First-principles data

[HSE06] ordered RbTe₀.₇₅Se₀.₂₅ (space group Pm): mean electron effective mass = 0.79 m_e
[r2SCAN] GaLuO₃ (space group P2/m): mean electron effective mass = 0.44 m_e
[GLLB-SC] C₁₄H₁₄N₄O₄ (space group P1̄), pressurized to 4 GPa: mean electron effective mass = 2.26 m_e
[MGGAC] MgTe (space group F-43m), at 1.5 GPa: mean electron effective mass = 0.38 m_e
[HSE06] orthorhombic tridymite (silica) (space group C222₁), +1.8% [001]/[100] shear strain: mean electron effective mass = 0.57 m_e; vs observed: SiO2 (amorphous): electron mass 0.5 m_e (film, tunnelling effective mass, thermally grown thin oxide, Fowler-Nordheim tunnelling)
[LDA] ordered Mg₀.₂₅Zn₀.₇₅Te (space group P4̄m2): mean electron effective mass = 0.10 m_e
[LDA] W₃Se₃S₂Te (space group Cm): mean electron effective mass = 0.56 m_e
[r2SCAN] Rb₂CdSi (space group Cmcm): mean electron effective mass = 0.55 m_e